DFT results

At the HSE06 level, neutral antisite Mn on the Cl sublattice (site 2 of 2) in MnPbNa2Cl6 (space group R3) (30-atom simulation cell) shows a computed widest band gap in the vicinity of the Fermi level of 1.624 eV, a computed electronic gap between occupied and empty levels of 1.504 eV, a total spin magnetic moment of the cell of 19 μB and a largest atomic spin magnetic moment of 4.611 μB.

According to TASK, Sn at the Bi position in BiTl2YS4 (space group P2/m) (1/4 substitution) has a computed widest band gap in the vicinity of the Fermi level of 0.899 eV and a computed electronic gap between occupied and empty levels of 0.000 eV.

At the DD-PBE0 level, neutral Xe at an interstitial site in FeMgCs2C6N6 (space group Fm-3m) (32-atom simulation cell) shows a computed widest band gap in the vicinity of the Fermi level of 6.909 eV and a computed electronic gap between occupied and empty levels of 6.909 eV.

As measured, undoped MgTiO3 (R-3) has a band gap of 3.7 eV (298 K). According to MVS, In at the Mg position in LiNbO3-type magnesium titanate (space group R3c) (1/8 substitution) has a computed widest band gap in the vicinity of the Fermi level of 3.858 eV and a computed electronic gap between occupied and empty levels of 0.000 eV.

In the lab, GaP0.75As0.25 (alloy, F-43m) shows a band gap of 2.12 eV (300 K, indirect, single-crystal epitaxial film, optical measurement). According to HSE06, Cd at the Ga position (site 6 of 8) in Ga4P3As (space group R3m) (1/24 substitution) has a computed widest band gap in the vicinity of the Fermi level of 1.935 eV and a computed electronic gap between occupied and empty levels of 0.000 eV.

Experiment gives AgGaS2 (I-42d) a band gap of 2.76 eV (298 K). At the LAK level, chalcopyrite AgGaS2 (space group I-42d) shows a computed widest band gap in the vicinity of the Fermi level of 1.974 eV and a computed electronic gap between occupied and empty levels of 1.974 eV.

According to GAM, In at the Hg position in spinel mercury chromite (1/4 substitution) (remark: doubtful: the moment doesn't fit the electron count, so bands are partly filled on this k-mesh) has a computed widest band gap in the vicinity of the Fermi level of 0.333 eV and a computed electronic gap between occupied and empty levels of 0.000 eV.

According to TPSS, BiSeO (space group I4/mmm) has a computed widest band gap in the vicinity of the Fermi level of 0.405 eV and a computed electronic gap between occupied and empty levels of 0.405 eV.

According to HSE06, a neutral missing Al atom (next to 4 P) in Al5NP4 (space group I-4) (30-atom simulation cell) has a computed widest band gap in the vicinity of the Fermi level of 1.044 eV, a computed electronic gap between occupied and empty levels of 1.044 eV, a total spin magnetic moment of the cell of 3 μB and a largest atomic spin magnetic moment of 0.286 μB.

According to PBEsol, RbCs3Te2 (space group P-4m2) has a computed widest band gap in the vicinity of the Fermi level of 1.792 eV and a computed electronic gap between occupied and empty levels of 1.792 eV.

At the HSE06 level, TiOsRuSi (space group F-43m) shows a computed widest band gap in the vicinity of the Fermi level of 0.782 eV and a computed electronic gap between occupied and empty levels of 0.782 eV.

At the HSE06 level, Se at the As position (next to 4 In) in GaIn7P4As4 (space group Pmm2) (1/8 substitution) shows a computed widest band gap in the vicinity of the Fermi level of 0.789 eV and a computed electronic gap between occupied and empty levels of 0.000 eV.